copper (Fm-3m, no. 225), Zr_Cu + C_i defect complex, supercell of 108 sites, pair distance 4.10 Å, 1 shared host neighbour, C with 6 neighbouring Cu by PBEsol on rescaled r²SCAN geometries (remark: not checked against measurements) -> binding energy (positive if they attract) -0.015 eV